Computed values

When Pt2BiSn (space group P-6m2) is calculated with GGA-PBE, the formation enthalpy is -0.4 eV/atom. As measured, Br2Pd (monoclinic, P21/c) has a formation enthalpy of -107 kJ/mol, or -0.37 eV/atom. When monoclinic Br2Pd (space group C2/c, no. 15) is calculated with GGA-PBE (remark: doubtful: it includes the strain energy of another functional's geometry), the formation enthalpy is -0.4 eV/atom.